formula & symmetry & method & result \\
\hline
Zr$_{12}$Zn$_3$Al & P4/mmm & r2SCAN & average net Bader charge per Zr atom 0.46 e; average net Bader charge per Zn atom -1.39 e; average net Bader charge per Al atom -1.28 e \\
Rb$_2$LiGaCl$_6$ & P$\bar{3}$m1 & r2SCAN+rVV10 & hole eff. mass (ab plane) 1.8 m0; effective mass of holes in the c direction 3.0 m0 \\
Ti$_6$InGe & Amm2 & r2SCAN & electronic density of states at the Fermi level N(E$_F$) 0.83 per eV per atom \\
La$_3$Mg$_3$Ir$_2$In & P$\bar{6}$2m & r2SCAN & unscreened Drude ħω_p 2.93 eV; minimum unscreened plasma energy over polarizations 2.25 eV; energy of the lowest plasmon mode 12.32 eV; −ε′/ε″ (633 nm) 0.18; solar absorptance at zero transmittance 40 %; VLT (10 nm film) 22 % \\
MnRh5Zn2 & I4/mmm & r2SCAN & electronic density of states at the Fermi level N(E$_F$) 0.82 per eV per atom \\
Bi5Ru2O12 & C2/m & r2SCAN & net magnetic moment μ 0.00 Bohr magnetons per atom \\
C$_{18}$H$_{15}$NO$_4$ & P$\bar{1}$ & r2SCAN+SOC & electronic band gap at the r2SCAN+SOC level 2.04 eV \\
Pt$_5$Zn$_4$Al & P4/mmm & r2SCAN & hyperbolic spectral bandwidth Δ(ħω) 0.00 eV; interband ε$_2$ averaged over 800–2500 nm 17 \\
BaPdTe & I41md & r2SCAN+rVV10 & energy above hull (E$_{hull}$) 60 meV per atom; cohesive energy E$_c$ 4.41 eV/atom; mass per unit volume 7.08 g cm⁻³; DFT+SOC formation energy -1.340 eV/atom \\
LaCo2Ga & R-3m & r2SCAN & La 5d orbital occupancy per atom 2.1; occupied La 5d band centre relative to E$_F$ -2.12 eV; La 4f orbital occupancy per atom 0.2; occupied La 4f band centre relative to E$_F$ -1.74 eV; Co 3d orbital occupancy per atom 7.8; occupied Co 3d band centre relative to E$_F$ -2.58 eV \\
Y8AgGe5 & I-4 & r2SCAN & Drude plasma frequency 1.25 eV; RMS Fermi velocity 1.64 ×10⁵ m/s; product of electrical resistivity ρ and carrier mean free path λ 56.0 ×10⁻¹⁶ Ω m²; min. plasma freq. 1.06 eV; plasma frequency along the direction where it is highest 1.34 eV; ρλ product along the best axis 47.8 ×10⁻¹⁶ Ω m² \\
GaNbO4 & I41md & r2SCAN & E$_{form}$ -2.51 eV/atom \\
CeNd5N6 & C2/m & r2SCAN & closest Ce–N contact distance 2.48 Å; closest Nd–N contact distance 2.55 Å \\
Ba$_2$IrAgN & P4/mmm & r2SCAN+rVV10 & interband part of Im ε(ω) at a photon energy of 3 eV 8.2; interband part of Im ε(ω) at a photon energy of 5 eV 4.3 \\
NbMoIrPt & Pmmm & r2SCAN & worst-axis resistivity scaling figure of merit ρ$_0$ × λ 9.13 ×10⁻¹⁶ Ω m² \\
Fe$_{10}$OF$_{19}$ & Amm2 & r2SCAN+U & elastic stiffness C11 180 GPa; elastic stiffness C12 96.7 GPa; elastic stiffness C13 95.4 GPa; elastic stiffness C22 196 GPa; elastic stiffness C23 31.4 GPa; elastic stiffness C33 207 GPa \\
KNa$_2$SbSe$_4$ & I$\bar{4}$2m & r2SCAN+rVV10 & energy above hull (E$_{hull}$) 13 meV per atom; cohesive energy E$_c$ 3.02 eV/atom; mass per unit volume 3.58 g cm⁻³; DFT+SOC formation energy -0.916 eV/atom \\
Ba$_2$TbInSe$_5$ & Cmc2$_1$ & r2SCAN+rVV10 & elastic stiffness C44 20.2 GPa; elastic stiffness C55 34.2 GPa; elastic stiffness C66 25.8 GPa \\
BaCuGaGe$_2$ & I$\bar{4}$m2 & r2SCAN & Drude plasma frequency 3.00 eV; RMS Fermi velocity 6.28 ×10⁵ m/s; product of electrical resistivity ρ and carrier mean free path λ 36.8 ×10⁻¹⁶ Ω m²; min. plasma freq. 2.64 eV; plasma frequency along the direction where it is highest 3.17 eV; ρλ product along the best axis 34.0 ×10⁻¹⁶ Ω m² \\
Ca$_3$ZnPu$_2$N$_6$ & C2/m & r2SCAN & energy above hull (E$_{hull}$) 14 meV per atom; cohesive energy E$_c$ 4.73 eV/atom; mass per unit volume 7.26 g cm⁻³; DFT+SOC formation energy -1.186 eV/atom \\
C$_8$H$_{12}$Br$_2$N$_5$ORe & P$\bar{1}$ & r2SCAN+rVV10 & unsigned quadrupole coupling constant (QCC) of O 8.34 MHz; highest NQR transition frequency for O 2.50 MHz \\
ordered K$_{2.5}$Na$_{0.5}$OBr & Amm2 & r2SCAN+rVV10 shifted to the HSE06 gap & calculated excess of the optical onset over the energy gap 0.06 eV; optical absorption edge at 10 μm⁻¹ (direct transitions only) 5.24 eV; direct-transition absorption coefficient α(589 nm) 0.00 per μm; η$_{max}$ of an ideal 0.5 μm thick solar cell (direct transitions only) 10.7 % \\
N$_2$H$_4$·H$_2$O & P3$_1$21 & r2SCAN+rVV10 & average Bader volume of O 19.0 Å3; average Bader volume of N 15.3 Å3; average Bader volume of H 2.9 Å3 \\
Mg$_6$MnGa$_2$ & Cm & r2SCAN & K$_0$ 48 GPa \\